compound  space group  case  theory  calculated minimum direct energy gap [eV]  observed
R-Nb2O5  C2/m  +2% uniaxial strain along [010], other dimensions held  GW (G0W0@r2SCAN)  4.412  unstrained Nb2O5 (orthorhombic, Pbam): band gap 3.5 eV